Task: estimate the r2SCAN+U result for monoclinic niobium vanadium oxide NbVO4 (C2/m) (temperature: 300 K).
Answer: lattice thermal conductivity within one 100 nm grain (a) 6.4 W/(m K), lattice thermal conductivity within one 100 nm grain (b) 12 W/(m K) and lattice thermal conductivity within one 100 nm grain (c) 6.3 W/(m K)

Task: estimate the HSE06 result for monoclinic Zn2GeF8 (C2/m).
Answer: electronic permittivity 2.25, refractive index 1.50, birefringence 0.013, reflectance below the gap 0.040 and electronic polarisability 8.77 Å³ per formula unit